r2SCAN gives BaSr2Ga4 (Immm) a ρλ product along the least favorable axis of 43.1 ×10⁻¹⁶ Ω m².

r2SCAN predicts that Sc3Mg3Pd2Au (P-62m) has a ρλ product along the least favorable axis of 29.6 ×10⁻¹⁶ Ω m².

r2SCAN predicts that Ti4MnPd (P4/mmm) has a ρλ product along the least favorable axis of 36.4 ×10⁻¹⁶ Ω m².

r2SCAN+rVV10 gives SrCuCrTe3 (Cmcm) a ρλ product along the least favorable axis of 306 ×10⁻¹⁶ Ω m² and a spin polarization P of the electric current of 77 %.

r2SCAN gives Nb5VRu4 (P4/mmm) a ρλ product along the least favorable axis of 31.9 ×10⁻¹⁶ Ω m².

r2SCAN gives FeNi15Zn4 (P4/mmm) a ρλ product along the least favorable axis of 15.8 ×10⁻¹⁶ Ω m² and a spin polarization P of the electric current of 49 %.

r2SCAN gives ScFe4B (P6/mmm) a ρλ product along the least favorable axis of 23.0 ×10⁻¹⁶ Ω m² and a spin polarization P of the electric current of 61 %.

r2SCAN gives Fe14CoGa (Cmmm) a ρλ product along the least favorable axis of 14.4 ×10⁻¹⁶ Ω m² and a spin polarization P of the electric current of 63 %.

r2SCAN gives Zr2FeCo3 (P63/mmc) a ρλ product along the least favorable axis of 29.8 ×10⁻¹⁶ Ω m².

r2SCAN gives Ba8PtAg2Au (P2/m) a ρλ product along the least favorable axis of 55.3 ×10⁻¹⁶ Ω m².

r2SCAN predicts that ScNi2In2 (P4/nmm) has a ρλ product along the least favorable axis of 48.7 ×10⁻¹⁶ Ω m².

r2SCAN predicts that La2FeAuN (P4/mmm) has a ρλ product along the least favorable axis of 22.5 ×10⁻¹⁶ Ω m².

r2SCAN predicts that Rh2Pt2Cu (C2/m) has a ρλ product along the least favorable axis of 9.49 ×10⁻¹⁶ Ω m².

r2SCAN gives Mg4Pd9Al24 (P-1) a ρλ product along the least favorable axis of 38.8 ×10⁻¹⁶ Ω m².

r2SCAN gives WMnAl2 (P4mm) a ρλ product along the least favorable axis of 69.1 ×10⁻¹⁶ Ω m².

r2SCAN predicts that NpCo2B6 (Immm) has a ρλ product along the least favorable axis of 74.1 ×10⁻¹⁶ Ω m².

r2SCAN predicts that Mo2P3 (C2/m) has a ρλ product along the least favorable axis of 50.9 ×10⁻¹⁶ Ω m².

r2SCAN+rVV10 gives BiCu2Se3 (C2/m) a ρλ product along the least favorable axis of 52.2 ×10⁻¹⁶ Ω m².

r2SCAN gives La4CoSnSb (Cmcm) a ρλ product along the least favorable axis of 72.3 ×10⁻¹⁶ Ω m².

r2SCAN gives NiRhIr (Imm2) a ρλ product along the least favorable axis of 6.46 ×10⁻¹⁶ Ω m².

r2SCAN gives ordered BaRh2Sb1.5As0.5 (P-4m2) a ρλ product along the least favorable axis of 54.4 ×10⁻¹⁶ Ω m² and a spin polarization P of the electric current of 9 %.

r2SCAN gives ScPt9Sb2 (P4/mmm) a ρλ product along the least favorable axis of 40.7 ×10⁻¹⁶ Ω m².

r2SCAN predicts that UAs2 (P4/nmm) has a ρλ product along the least favorable axis of 136 ×10⁻¹⁶ Ω m².

r2SCAN gives HfPd3Au2 (Cmmm) a ρλ product along the least favorable axis of 30.7 ×10⁻¹⁶ Ω m².